crystal; symmetry; functional; magnetic moment [μB per atom]
Pd5Cu3; Im-3m; r²SCAN; 0.00